DFT-r2SCAN run on lanthanum iridium silicide (La2IrSi2) (C2/m) finished: plasma frequency = 2.50 eV, rms Fermi velocity = 2.67 ×10⁵ m/s, resistivity times mean free path = 24.0 ×10⁻¹⁶ Ω m², lowest plasma frequency = 1.95 eV, highest plasma frequency = 2.80 eV, resistivity times mean free path along best axis = 20.3 ×10⁻¹⁶ Ω m²
DFT-r2SCAN run on intermetallic YNiAl2 (Cmmm) finished: electrons per atom (filled shells, Y 4d) = 2.1, band centre from the Fermi level (filled shells, Y 4d) = -2.06 eV, electrons per atom (filled shells, Ni 3d) = 8.9, band centre from the Fermi level (filled shells, Ni 3d) = -2.07 eV, electrons per atom (filled shells, Al 3p) = 2.4, band centre from the Fermi level (filled shells, Al 3p) = -2.63 eV
r2SCAN+U run on potassium silver plutonium chloride (K2AgPuCl8) (P-1) finished: band centre from the valence band top (filled shells, Pu 5f) = -2.15 eV, electrons per atom (filled shells, Cl 3p) = 5.4, band centre from the valence band top (filled shells, Cl 3p) = -1.84 eV
DFT-r2SCAN run on intermetallic Y2Pd9Pt (P4/mmm) finished: nearest neighbours (Pd–Pd) = 2.78 Å, nearest neighbours (Pd–Pt) = 2.78 Å, nearest neighbours (Y–Pd) = 2.85 Å